Computed values

* the gas-phase reaction AlH2(CH2CHCH2) → AlH + CH3CHCH2: ωB97M-V//PBE0-D3(BJ) (remark: this method missed its lab check) heat of reaction, ΔH, at 298 K 129.1 kJ mol⁻¹
* amorphous In2O3, In atom (bonded to 4 O and 1 H; to 4 O without the defect; 1.99 Å from the defect) at interstitial H (charge -1; as H on metal; nearest metals In at 1.8 Å, In at 2.0 Å, In at 2.8 Å, In at 3.2 Å and In at 3.3 Å): r2SCAN (remark: such values missed their lab check, which had only other elements; a learned potential made the glass; usually not the lowest form at this charge) ¹¹⁵In NQCC (C_Q) 169 MHz, EFG asymmetry parameter η 0.66